First-principles data

BiAsSe in Pnma, (110) facet, 7.0 Å film by DFT (PBEsol) -> conduction band minimum below the vacuum level 4.35 eV
K2MgGeS4 in C2, (100) surface, 10.6 Å film by WC -> conduction band minimum below the vacuum level 3.01 eV
In2AlAsSb2 in I-4m2, (100) surface, 6.6 Å film by DFT (r2SCAN) -> conduction band minimum below the vacuum level 4.55 eV
alpha-UO3 in P-3m1, (10-10) facet, 13.0 Å film by N12-SX (remark: doubtful: the step to a band edge, which was taken from another method's bands, may not hold here) -> conduction band minimum below the vacuum level 4.72 eV
Al2Se5 in C2/m, free-standing 2D crystal, 4 layers by DFT (LDA) -> conduction band minimum below the vacuum level 4.21 eV
Ga2TeSe in P3m1, free-standing 2D crystal, 2 layers by DFT (LDA) (remark: doubtful) -> conduction band minimum below the vacuum level 3.94 eV
Al3GaP2Sb2 in Cm, (010) facet, 4.1 Å film by AM05 -> conduction band minimum below the vacuum level 3.49 eV
AlPS4 in C2/m, sheet, 3 layers by r²SCAN+D4 -> conduction band minimum below the vacuum level 3.86 eV
SiO2 in P2_1/c, (001) facet, 4.1 Å film by MS0 -> conduction band minimum below the vacuum level 2.29 eV [lab value: SiO2 (phase not stated): electron affinity 0.9 eV]
Rb2PdCl3I in Amm2, (110) surface, 4.1 Å film by hybrid DFT (HSE06) -> conduction band minimum below the vacuum level 3.23 eV
SnGe4Si in I-4m2, (100) facet, 8.2 Å film, hydrogen-capped by hybrid DFT (HSE06) -> conduction band minimum below the vacuum level 3.17 eV
YBa2O3F in P4/nmm, (100) facet, 6.5 Å film by DFT (PBEsol) -> conduction band minimum below the vacuum level 1.19 eV